{"compound": "ordered Sn0.0625Ge0.9375", "space_group": "No. 38", "system": "neutral vacant Ge site (Va_{Ge}) (site 8 of 11), Sn-rich limit, 32-atom supercell", "method": "PBEsol", "remark": "doubtful", "E_form [eV]": 2.26}
{"compound": "LaRhGa5", "space_group": "No. 123", "system": "neutral La self-interstitial (La_{i}), pure-element reservoirs, 28-atom supercell", "method": "HSE06", "remark": "doubtful: it includes the strain energy of another functional's geometry", "E_form [eV]": -1.50}